First-principles data

amorphous Al2O3 with 7.2 OH per nm², Cl atom (bonded to Ge; Cl-Ge 2.13 Å; one of 3 alike) of intact adsorbed GeCl4, coverage 0.90 per nm² by PBEsol ΔSCF on r²SCAN+rVV10 geometries (remark: not checked against measurements; one small patch, and a learned potential made the glass; the surface is metastable, as it has a lower form; a bond of the surface opens) -> core-level Cl 2p3/2 binding-energy shift (relative to Cl bonded to Ge in gaseous GeCl4) -2.04 eV
bare NiSi(010), in the setting Pnma, whose b is the shortest axis, Cl atom (in ClSi; bonded to Si) of reacted SiCl2 (split into ClSi (on Ni and Si) and Cl (on Si)), coverage 0.89 per nm² by RPBE ΔSCF on r²SCAN+rVV10 geometries (remark: not checked against measurements; the thin slab distorts; the surface is metastable, as it has a lower form; other products may be lower) -> core-level Cl 2p3/2 binding-energy shift (relative to Cl bonded to Si in gaseous SiCl2, after adding the adsorbate-free surface's work function) -2.96 eV
monoclinic HfO2 (-111) surface after fluorination (18.3 × 10¹⁴ F atoms/cm²), Cl atom (bonded to Hf, and to Hf of the surface) of intact adsorbed HfCl4, adsorbate coverage of 0.76 per nm² by HSE06 ΔSCF on r²SCAN+rVV10 geometries (remark: not checked against measurements; the surface is metastable, as it has a lower form; partly dissociated, with a bond stretched by over 18%; a bond of the surface opens) -> core-level Cl 2p3/2 binding-energy shift (relative to Cl bonded to Hf in gaseous HfCl4) -0.63 eV
β-Si3N4(0001) with 6.0 NH2 and 6.0 NH per nm², Cl atom (in Cl4W; bonded to W; one of 4 alike) of the adsorbed product of the step N-H* + WCl5 → N-WCl4* + HCl, coverage 0.67 per nm² by HSE06 ΔSCF on r²SCAN+rVV10 geometries (remark: not checked against measurements; the product may have lower forms) -> core-level Cl 2p3/2 binding-energy shift (relative to Cl bonded to H in gaseous HCl) -5.39 eV
Ru(0001) (clean surface), Cl atom (bonded to 3 Ru of the surface) of reacted AlCl3 (split into AlCl2 (on Ru) and Cl (on Ru)), adsorbate coverage of 0.99 per nm² by PBEsol ΔSCF on r²SCAN+rVV10 geometries (remark: not checked against measurements; other products may be lower) -> core-level Cl 2p3/2 binding-energy shift (relative to Cl bonded to Al in gaseous AlCl3, after adding the adsorbate-free surface's work function) -2.34 eV
Mo(110) (clean surface), Cl atom (in Cl4Mo; bonded to Mo, and to 3 Mo of the surface; one of 2 alike) of the adsorbed product of the step MoCl5 → MoCl4* + Cl*, adsorbate coverage of 0.89 per nm² by r²SCAN ΔSCF on r²SCAN+rVV10 geometries (remark: not checked against measurements; the product may have lower forms) -> core-level Cl 2p3/2 binding-energy shift (relative to Cl bonded to H in gaseous HCl, after adding the adsorbate-free surface's work function) -3.30 eV, initial-state part of the Cl 2p3/2 shift (relative to Cl bonded to H in gaseous HCl, after adding the adsorbate-free surface's work function) 1.04 eV, final-state (screening) part of the Cl 2p3/2 shift (relative to Cl bonded to H in gaseous HCl, after adding the adsorbate-free surface's work function) -4.34 eV
CoSi2(111) (bare, Si-Co-Si termination), Cl atom (in CH3Cl2Si; bonded to Si, and to Si of the surface) of reacted SiMeCl3 (split into CH3Cl2Si (on Co and Si) and Cl (on Co and Si)), adsorbate coverage of 0.91 per nm² by r²SCAN ΔSCF on r²SCAN+rVV10 geometries (remark: not checked against measurements; other products may be lower) -> core-level Cl 2p3/2 binding-energy shift (relative to Cl bonded to Si in gaseous SiMeCl3, after adding the adsorbate-free surface's work function) -1.99 eV, initial-state part of the Cl 2p3/2 shift (relative to Cl bonded to Si in gaseous SiMeCl3, after adding the adsorbate-free surface's work function) 0.99 eV, final-state (screening) part of the Cl 2p3/2 shift (relative to Cl bonded to Si in gaseous SiMeCl3, after adding the adsorbate-free surface's work function) -2.98 eV
Si(100)-(2×1), with one NH2 and one H on each dimer, and every NH2 on the same side of the row, Cl atom (bonded to B; one of 3 alike) of intact adsorbed BCl3, coverage 0.85 per nm² by HSE06 ΔSCF on r²SCAN+rVV10 geometries (remark: not checked against measurements) -> core-level Cl 2p3/2 binding-energy shift (relative to Cl bonded to B in gaseous BCl3) -3.44 eV
Rh(111) (clean surface), Cl atom (bonded to 3 Rh of the surface) of the adsorbed product of the step MoCl5 → MoCl4* + Cl*, adsorbate coverage of 1.01 per nm² by RPBE ΔSCF on r²SCAN+rVV10 geometries (remark: not checked against measurements; the product may have lower forms) -> core-level Cl 2p3/2 binding-energy shift (relative to Cl bonded to H in gaseous HCl, after adding the adsorbate-free surface's work function) -3.84 eV
amorphous InGaZnO4 with 6.9 OH per nm², Cl atom (bonded to Si) of intact adsorbed SiH2Cl2, coverage 0.86 per nm² by r²SCAN ΔSCF on r²SCAN+rVV10 geometries (remark: not checked against measurements; one small patch, and a learned potential made the glass; the surface is metastable, as it has a lower form; at best metastable, as a reacted form is lower) -> core-level Cl 2p3/2 binding-energy shift (relative to Cl bonded to Si in gaseous SiH2Cl2) -1.97 eV, initial-state part of the Cl 2p3/2 shift (relative to Cl bonded to Si in gaseous SiH2Cl2) -0.42 eV, final-state (screening) part of the Cl 2p3/2 shift (relative to Cl bonded to Si in gaseous SiH2Cl2) -1.55 eV
(101)-oriented α-cristobalite SiO2 with a single-silanol surface concentration of 4.9 × 10¹⁴ cm⁻², Cl atom (in Cl3H3MoN2; bonded to Mo; accepting 2 H bonds from O) of the adsorbed product of the step O-MoCl4* + N2H4 → O-MoCl3(NHNH2)* + HCl (earlier: MoCl5 binds at O-H and loses Cl as HCl), adsorbate coverage of 0.61 per nm² by r²SCAN ΔSCF on r²SCAN+rVV10 geometries (remark: not checked against measurements; the product may have lower forms) -> core-level Cl 2p3/2 binding-energy shift (relative to Cl bonded to H in gaseous HCl) -3.33 eV, initial-state part of the Cl 2p3/2 shift (relative to Cl bonded to H in gaseous HCl) -0.98 eV, final-state (screening) part of the Cl 2p3/2 shift (relative to Cl bonded to H in gaseous HCl) -2.35 eV
TiN(111) with a complete O monolayer at the would-be N positions and 1/3 ML of H bound to O, Cl atom (bonded to Ti of the surface) of adsorbed atomic Cl, adsorbate coverage of 1.08 per nm² by PBEsol ΔSCF on r²SCAN+rVV10 geometries (remark: not checked against measurements; an idealized termination; a bond of the surface opens; the hole is probably overscreened in this small cell) -> core-level Cl 2p3/2 binding-energy shift (relative to Cl bonded to H in gaseous HCl, after adding the adsorbate-free surface's work function) -4.55 eV